Formula  Symmetry  Functional  Remark  Result
cubic BaSnO3(100) deposited on monoclinic Ba2ZnO3(001)  -  r2SCAN+rVV10  -  work of separation 2.41 J/m²; shortest distance across 2.03 Å; interface dipole 1.61 eV
bct In(101) deposited on trigonal AgScSe2(10-10)  -  r2SCAN+rVV10  -  shortest distance across 2.77 Å; interface dipole -1.46 eV
Fm-3m TiN(100) on P-3m1 MgBr2(0001)  -  r2SCAN+rVV10 with HSE06 band edges  this method failed a lab check: a barrier's change between two metals on one substrate  electron barrier 0.168 eV; hole barrier 5.29 eV
Ti3MoN(110) surface  Pm-3m  r2SCAN meta-GGA  -  surface energy 2.52 J/m2